DFT results

SevenNet-l3i5 (machine-learned potential) gives Sr2HfNbO6 in I4/m an E_f of -3.04 eV/atom. MACE-MPA-0 (machine-learned potential) predicts that Cd3Al2O6 in R3m has a bulk modulus of 126 GPa. PET-OMat-S (machine-learned potential) gives Hf2ZrNiSi4 in Pm (remark: without LO-TO splitting) a highest Γ-point phonon frequency of 407 1/cm. MACE-MPA-0 (machine-learned potential) predicts that Cs2AgTaS4 in Fddd (uniaxial strain ε = +3% along [001]) has an E_strained − E_unstrained of 1.724 meV per atom and a uniaxial stress (+ tensile, − compressive) of 0.530 GPa.